Calculated properties

(1 1 2) Ta3Re4Al surface (I4/mmm, tetragonal) / DFT (r2SCAN) / workfunction 4.48 eV
LaAl3C3 (Pnma, orthorhombic) / DFT (r2SCAN) / V/N 13.5 Å3/atom
AcSe (Fm-3m, cubic) / r2SCAN+rVV10 / density ρ 8.17 g cm⁻³ / cohesion energy 5.44 eV atom⁻¹ / N(EF) 0.567 per eV per atom
CsZr6Te2 (I4/mmm, tetragonal) / r2SCAN+rVV10 / weighted surface energy of the Wulff shape 0.63 J/m^2 / fraction of the Wulff shape covered by the predominant {hkl} family 64 % / flatness of the Wulff polyhedron 3.49 / elongation ratio of the Wulff shape 1 / sphericity (Wulff construction) 0.71 / E_f of a 5 nm nanoparticle -0.360 eV atom⁻¹
Tb2CdS4 (Pnma, orthorhombic) / mBJ (remark: 4f levels left out) / calculated Tran–Blaha modified Becke–Johnson (TB-mBJ) electronic band gap 3.33 eV
(1 0 0) rock-salt BaTe surface / band alignment in G0W0 (on r2SCAN's bands) / ionization energy (G0W0) 5.55 eV / one-shot GW electron affinity at the most stable facet 2.54 eV; vs lab value: BaTe (cubic, Fm-3m): ionisation energy = 4.8 eV (298 K, photoelectric threshold), electron affinity = 1.43 eV (298 K)
FeAl(AsO4)2 (C2, monoclinic) / r2SCAN+U / elastic shear modulus 19 GPa / Young's modulus 37 GPa
TcSn15Ge8Si7Te (P1, triclinic) / DFT (r2SCAN) / elastic shear modulus 31 GPa / Young's modulus 80 GPa
(21-30) Mg2CdAs2 surface (P63mc, hexagonal) / DFT (r2SCAN) / specific surface energy 0.50 J/m^2
(1 0 0) Sr12Ga4Al10O32Te surface (I-4, tetragonal) / DFT (r2SCAN) (remark: perhaps lowered by a distortion) / specific surface energy 1.42 J/m^2
IrV3O9 (P-6c2) / DFT (r2SCAN) / bulk modulus 51 GPa
(10-10) ε-NbN surface / DFT (r2SCAN) / workfunction 3.42 eV; vs lab value: NbN (phase not stated): work function = 3.92 eV
TiW3 (Fm-3m, cubic) / DFT (r2SCAN) / mean E_vac for a set of vacancies 3.45 eV
ordered Cs0.5Li0.5Ni6SbO9 (P-1, triclinic) / r2SCAN+U / bulk modulus 95 GPa
ordered Mg0.5Zn1.5GaSbN4 (P1, triclinic) / r2SCAN+rVV10 / V/N 12.4 Å3/atom
BaMg2N2 (P-3m1), (01-11) surface / DFT (r2SCAN) / E_vac − E_VBM 2.54 eV
(1 0 0) ScTiCo2Si2 surface (P21/m, monoclinic) / DFT (r2SCAN) / specific surface energy 1.81 J/m^2
Ca2BiTaO6 (R3, rhombohedral) / DFT (r2SCAN) / self-trapping energy of the hole polaron 0.39 eV / single-particle level of the hole polaron measured from the VBM 1.26 eV
TiRe5N3 (P63mc, hexagonal) / DFT (r2SCAN) / magnetic moment per atom 0.00 μB per atom
(0 1 1) α-SnS surface (Pnma, orthorhombic) / r2SCAN+rVV10 / specific surface energy 0.41 J/m^2
Pb3O2(OH)2 (P-421c) / DFT (r2SCAN) / splitting between the spin-up and spin-down conduction band minima 0.00 eV / energy separation to the next conduction band at the CBM 0.09 eV / minimum splitting between the top two valence bands near the VBM 0.00 eV / lowest hole effective mass in any crystal direction 1.48 m0 / highest hole effective mass in any crystal direction 43.2 m0 / splitting between the spin-up and spin-down valence band maxima 0.00 eV
Fe3PdN (Pm-3m, cubic) / DFT (r2SCAN) / V/N 11.4 Å3/atom
AuReN2 (P63/mmc, hexagonal) / DFT (r2SCAN) / density ρ 14.55 g cm⁻³ / E_compound − E_competing phases 0 meV per atom / cohesion energy 5.18 eV atom⁻¹ / N(EF) 0.14 per eV per atom
SbO(AsO4) (P212121, orthorhombic) / DFT (r2SCAN) (remark: or more) / highest hole effective mass in any crystal direction 50 m0